First-principles data

TASK gives oxygen vacancy with incorporated nitrogen near the interface between amorphous Al₂O₃ and the amorphous InGa₃Zn₂O₈ beneath it (in the amorphous Al₂O₃, 5.2 Å away from interface 1) (remark: one site in one model; the same calculation in HSE06 missed its lab check) a (+3/+2) charge transition level above the a-InGa₃Zn₂O₈ VBM of 1.00 eV, a (+2/+1) charge transition level above the a-InGa₃Zn₂O₈ VBM of 0.68 eV, a (+2/0) charge transition level above the a-InGa₃Zn₂O₈ VBM of 0.59 eV, a (+1/0) charge transition level above the a-InGa₃Zn₂O₈ VBM of 0.50 eV and a (0/-1) charge transition level above the a-InGa₃Zn₂O₈ VBM of 1.47 eV.
HISS predicts that O vacancy with 2 added H atoms near the amorphous HfO₂/amorphous InGa₃Zn₂O₈ interface (in the amorphous InGa₃Zn₂O₈, 1.4 Å away from interface 1) (remark: one site in one model; one charge is only metastable; the passivant doesn't stay bonded at the defect; includes a wider rearrangement of the stack; the same calculation in HSE06 missed its lab check) has a (+4/+3) charge transition level above the a-InGa₃Zn₂O₈ VBM of 5.88 eV and a (+2/+1) charge transition level above the a-InGa₃Zn₂O₈ VBM of 6.61 eV.